With PET-OMat-S (machine-learned potential), we obtain for Zr3TiCo4Ge4 (space group Pm) an isotropic aggregate VS of 3.140 km/s and a θD^el of 421.0 K.
Calculations on HfZnO3 (space group R3c, No. 161) with MS2 (remark: doubtful: it includes the strain energy of another functional's geometry) yield an enthalpy of formation of -2.59 eV per atom.
With r²SCAN, we obtain for Pd(i)⁰ in PdPt4MnAs (space group P4/mmm, No. 123) (28-atom cell, from the pure elements) an E_form of 1.73 eV.
With HSE06, we obtain for the (110) surface of Rh2In5 (space group C2/m) (11.1 Å film) a DOS near EF (about ±0.2 eV) of 0.359 states/eV per atom.